First-principles data

F in place of one Cu atom in the top plane of the Cu(111) surface, F relaxes off the site by rev-vdW-DF2 -> height of F above the clean surface's top atoms 1.41 Å, displacement of F from the lattice site 2.25 Å, distance from F to the nearest Cu 1.96 Å, Bader charge of F -0.68 e, largest displacement of a host atom 0.07 Å
atomic F on the Si-terminated C54-TiSi2(111) surface, axes a < b < c, 1.5 F atoms/nm², most stable site by rev-vdW-DF2 (remark: the clean surface is partly reconstructed) -> height of F above the clean surface's top atoms 1.84 Å, distance from F to the nearest Si 1.65 Å, Bader charge of F -0.85 e
one substitutional fluorine atom on the molybdenum sublattice 2.4 Å below the hexagonal MoSi2(10-11) surface terminated by silicon, fluorine relaxes away from the ideal site by rev-vdW-DF2 (remark: metastable, as the impurity lies over 1 eV lower away from the site) -> height of F above the clean surface's top atoms -1.47 Å, displacement of F from the lattice site 1.10 Å, distance from F to the nearest Si 1.79 Å, Bader charge of F -0.93 e, largest displacement of a host atom 0.62 Å
F_Sc in Al3Sc(111) (Al/Sc-terminated, site depth 4.9 Å), fluorine relaxes away from the ideal site by rev-vdW-DF2 -> height of F above the clean surface's top atoms -5.42 Å, displacement of F from the lattice site 1.60 Å, distance from F to the nearest Al 1.95 Å, Bader charge of F -1.09 e, largest displacement of a host atom 0.19 Å
one F-for-Si substitution 2.7 Å deep in IrSi(011) with Si termination, lattice parameters b < a < c by rev-vdW-DF2 -> height of F above the clean surface's top atoms -3.07 Å, displacement of F from the lattice site 0.48 Å, distance from F to the nearest Ir 2.18 Å, distance from F to the nearest Si 2.66 Å, Bader charge of F -0.65 e, largest displacement of a host atom 0.25 Å
adsorbed F atom on CoSi2(111) with Si termination, F areal density 2.0 nm⁻², minimum-energy site by rev-vdW-DF2 -> height of F above the clean surface's top atoms 1.67 Å, distance from F to the nearest Si 1.64 Å, Bader charge of F -0.84 e
substitutional F at a lattice site 2.2 Å below the stepped Ir(211) surface by rev-vdW-DF2 -> height of F above the clean surface's top atoms -2.73 Å, displacement of F from the lattice site 0.52 Å, distance from F to the nearest Ir 2.34 Å, Bader charge of F -0.64 e, largest displacement of a host atom 0.13 Å
one F-for-Al substitution 5.8 Å deep in RuAl(100) with Al termination by rev-vdW-DF2 -> height of F above the clean surface's top atoms -5.33 Å, displacement of F from the lattice site 0.46 Å, distance from F to the nearest Ru 2.29 Å, distance from F to the nearest Al 2.60 Å, Bader charge of F -0.66 e, largest displacement of a host atom 0.09 Å
single F-for-Ni substitution 5.0 Å under the mixed Ni–Si termination of NiSi(010), indexed with b < a < c, F off-site after relaxation by rev-vdW-DF2 -> height of F above the clean surface's top atoms -5.33 Å, displacement of F from the lattice site 0.97 Å, distance from F to the nearest Si 1.83 Å, Bader charge of F -0.98 e, largest displacement of a host atom 0.33 Å
subsurface interstitial F under the Ru(0001) surface, the most weakly bound atom of an adsorbed layer of 10.5 F atoms/nm² (6 per cell), with the others left on the surface, most stable site 2.15 to 4.3 Å deep by rev-vdW-DF2 -> height of F above the clean surface's top atoms -3.42 Å, distance from F to the nearest Ru 1.96 Å, distance from F to the nearest other F of the layer 5.53 Å, Bader charge of F -0.67 e
F in place of one W atom 5.1 Å below the Si-terminated tetragonal WSi2(112) surface, F relaxes off the site by rev-vdW-DF2 -> height of F above the clean surface's top atoms -5.62 Å, displacement of F from the lattice site 1.13 Å, distance from F to the nearest Si 1.73 Å, Bader charge of F -0.95 e, largest displacement of a host atom 0.23 Å
F in place of one Ti atom 2.2 Å below the TiN(100) surface, fluorine relaxes away from the ideal site by rev-vdW-DF2 (remark: metastable, as a structure with a displaced host atom lies lower) -> height of F above the clean surface's top atoms -1.30 Å, displacement of F from the lattice site 0.90 Å, distance from F to the nearest N 2.14 Å, distance from F to the nearest Ti 2.24 Å, Bader charge of F -0.71 e, largest displacement of a host atom 0.85 Å
F at a subsurface interstitial site of the Al/Ni-terminated NiAl(110) surface, 1.4 F/nm², most stable site at depth ≤ 2.15 Å by rev-vdW-DF2 -> height of F above the clean surface's top atoms -1.23 Å, distance from F to the nearest Al 1.84 Å, distance from F to the nearest Ni 2.11 Å, Bader charge of F -0.98 e
one F-for-Si substitution 3.2 Å deep in Mo3Si(110) with Si termination by rev-vdW-DF2 -> height of F above the clean surface's top atoms -3.36 Å, displacement of F from the lattice site 0.77 Å, distance from F to the nearest Mo 2.20 Å, Bader charge of F -0.78 e, largest displacement of a host atom 0.15 Å
substitutional F at a lattice site 0.7 Å below the stepped Mo(321) surface, fluorine relaxes away from the ideal site by rev-vdW-DF2 (remark: metastable, as the impurity lies lower away from the site) -> height of F above the clean surface's top atoms 0.25 Å, displacement of F from the lattice site 1.79 Å, distance from F to the nearest Mo 2.06 Å, Bader charge of F -0.72 e, largest displacement of a host atom 0.09 Å